First-principles data

Task: estimate the HSE06-D3(BJ)//r2SCAN+rVV10 with a CCSD(T) cluster correction result for the etch step (*Si)3Si(OH) + H2O(g) → (*Si)2Si(OH)2 + *SiH (H2O breaking the Si-Si back bond) on Si(111), with one OH on each top Si atom (1.15 nm² cell) (remark: not checked against measurements).
Answer: energy of adsorption before reaction (negative = favourable) -0.75 eV and reaction energy from separated reactants to product -0.41 eV

Task: estimate the HSE06-D3(BJ)//r2SCAN+rVV10 with a CCSD(T) cluster correction result for the reaction O-BCl2* + N2H4 → O-BCl(NHNH2)* + HCl (co-reactant's ligand exchange; following O-H* + BCl3 → O-BCl2* + HCl; the grafted B is bonded to one O of the surface) on (101) face of α-cristobalite (SiO2) bearing 4.9 single silanols (≡Si–OH) per square nanometre (cell area 1.63 nm²) (remark: not checked against measurements).
Answer: pre-reaction adsorption energy (negative = energetically favorable) -1.74 eV and reaction energy from separated reactants to separated products -0.40 eV